DFT results

Al3Ga6InP10 (space group P1) by r²SCAN+D3(BJ) (remark: doubtful: it includes the strain energy of another functional's geometry) -> E_mix (ref. In2Ga3P5 and Al2Ga3P5, both Imm2) 0.284 meV/atom